{"compound": "CsLi2Br3", "space_group": "P-4m2", "system": "Se substituting for Br (4-fold site), 1 in 24", "method": "DD-PBE0", "calculated gap between the highest occupied and lowest unoccupied levels [eV]": 3.570, "net μ_spin per cell [μB]": 1, "largest single-site spin moment (m_max) [μB]": 0.520}
{"compound": "Ce4Te3SeF4", "space_group": "I4mm", "method": "GGA-PBEsol", "total magnetic moment per atom [μ_B/atom]": 0.3}
{"compound": "AlGaBN3", "space_group": "P2_1", "system": "Si replacing B (Si_B), 1 of 6 replaced", "method": "HSE", "calculated width of the largest electronic gap close to EF [eV]": 4.528, "calculated gap between the highest occupied and lowest unoccupied levels [eV]": 0.000}
{"compound": "MgTiAu4", "space_group": "P4/mmm", "method": "r²SCAN", "V/N [A^3/atom]": 17}
{"compound": "monoclinic tungstia", "space_group": "P2_1/c", "system": "Lu replacing W (Lu_W) (site 2 of 2), 1 of 8 replaced", "method": "HSE", "remark": "doubtful", "calculated width of the largest electronic gap close to EF [eV]": 1.722, "observed": "undoped WO3 (P21/c): band gap = 2.7 eV (indirect)"}
{"compound": "K2MgSnTe4", "space_group": "I-42m", "system": "(100) surface, 17.1 Å film", "method": "revTPSS", "ionization potential (IP) [eV]": 5.6}
{"compound": "half-Heusler NbIrGe", "space_group": "F-43m", "system": "neutral Ir-on-Ge antisite, 48-atom cell", "method": "GAM", "net μ_spin per cell [μB]": 0.971, "largest single-site spin moment (m_max) [μB]": 0.341}
{"compound": "Pb4Mg3S7", "space_group": "R-3m", "system": "neutral S-site vacancy (V_S) (site 2 of 4), supercell size: 42 atoms, reference: pure elements", "method": "GGA-PBEsol", "E_form [eV]": 1.7}
{"compound": "Ni3PdCo", "space_group": "Cm", "system": "(010) surface, 6.4 Å thin film", "method": "HSE", "remark": "doubtful: the cells may be in different spin or electronic states, so their differences needn't come from the stated change", "work function [eV]": 4.1}
{"compound": "sphalerite zinc telluride", "system": "Sc replacing Zn (Sc_Zn), 1 of 16 replaced", "method": "r²SCAN", "substitutional energy [eV]": -0.2}
{"compound": "Sn2GaCuO6", "space_group": "R3", "system": "Bi replacing Sn (Bi_Sn) (site 2 of 2), 1 of 8 replaced", "method": "r²SCAN+SOC", "N(E) within ~0.4 eV of EF [states/eV per atom]": 0.433}
{"compound": "ZrNiSi", "space_group": "P4/nmm", "system": "Pt substituting for Ni, 1 in 8", "method": "GGA-PBEsol", "substitutional energy [eV]": -0.3}
{"compound": "Al3Pd2Nb", "space_group": "P4/mmm", "system": "(101) surface, 5.6 Å thin film", "method": "HSE", "calculated band gap [eV]": 0.0}
{"compound": "Al4GaAg3Sr2", "space_group": "P-4m2", "method": "r²SCAN", "unit-cell parameter a [Å]": 4.444, "lattice constant c [Å]": 11.01}
{"compound": "TlSbTeO6", "space_group": "P312", "system": "(11-20) surface, 10.6 Å film", "method": "EV93", "ionization potential (IP) [eV]": 6.7}
{"compound": "Ru2W", "space_group": "I4_1/amd", "system": "(001) surface, 5.9 Å thin film", "method": "HSE", "calculated band gap [eV]": 0.0}
{"compound": "Pt3Mo8W", "space_group": "P2/m", "system": "neutral antisite Pt on the Mo sublattice (Pt_Mo) (site 5 of 5), 24-atom supercell", "method": "r²SCAN", "N(E) within ~0.4 eV of EF [states/eV per atom]": 0.740}
{"compound": "Ni2TiSi3", "space_group": "I4/mmm", "method": "GGA-PBEsol", "remark": "doubtful: it relaxed to a cell whose proportions differ from the given one's by over 8%", "N(E) within ~0.4 eV of EF [states/eV per atom]": 0.451}
{"compound": "In2ZnRh2", "space_group": "P4/mbm", "system": "neutral In-site vacancy (V_In), 30-atom supercell", "method": "mBEEF", "N(E) within ~0.4 eV of EF [states/eV per atom]": 0.338}
{"compound": "HgZnC4N4S4", "space_group": "P1", "system": "As substituting for S, 1 in 8", "method": "GGA-PBEsol", "remark": "doubtful: it relaxed to a cell whose proportions differ from the given one's by over 8%", "calculated width of the largest electronic gap close to EF [eV]": 1.544, "calculated gap between the highest occupied and lowest unoccupied levels [eV]": 0.848}
{"compound": "PdGeS3", "space_group": "Cmc2_1", "system": "2D sheet, 2 layers thick", "method": "HLE16", "ionization potential (IP) [eV]": 7.3}
{"compound": "BaGeAs", "space_group": "P-6m2", "system": "(11-20) surface, 13.7 Å thin film", "method": "optB88-vdW", "remark": "doubtful: it includes the strain energy of another functional's geometry", "γ_surf [J/m2]": 0.4}
{"compound": "Y3AsSb2", "space_group": "Fmmm", "method": "GGA-PBEsol", "V/N [A^3/atom]": 27}
{"compound": "GaZnCa6", "space_group": "I4/mmm", "method": "LDA", "N(E) within ~0.2 eV of EF [states/eV per atom]": 0.788}
{"compound": "W2InScO8", "space_group": "P-3m1", "method": "N12", "median energy of optical excitations [eV]": 6.684}
{"compound": "MoWNbS6", "space_group": "P3m1", "system": "neutral antisite S on the W sublattice (S_W), supercell size: 36 atoms, reference: pure elements", "method": "rVV10", "E_form [eV]": 5.6}
{"compound": "Mo3W2Ta2P7", "space_group": "P3m1", "method": "vdW-DF", "remark": "doubtful", "N(E) within ~0.4 eV of EF [states/eV per atom]": 0.365}
{"compound": "Zn2MgSe2Te", "space_group": "Imm2", "system": "(100) surface, 8.3 Å thin film", "method": "r²SCAN", "calculated band gap [eV]": 2.7}
{"compound": "ZnNi4", "space_group": "I4/m", "system": "(101) surface, 8.9 Å thin film", "method": "HSE", "remark": "doubtful", "work function [eV]": 3.9}
{"compound": "K3NaAg2As2", "space_group": "Pm", "method": "r²SCAN", "unit-cell parameter a [Å]": 6.216, "b [Å]": 5.875, "lattice constant c [Å]": 6.333}
{"compound": "Ta2ScBa3O9", "space_group": "P-3m1", "method": "r²SCAN+rVV10", "N(E) within ~0.4 eV of EF [states/eV per atom]": 0.193}
{"compound": "Cu2CeLiP2", "system": "(11-20) surface slab, thickness ≈ 8 Å, La substituted for the outermost Ce", "method": "HSE", "largest single-site spin moment (m_max) [μB]": 0.970}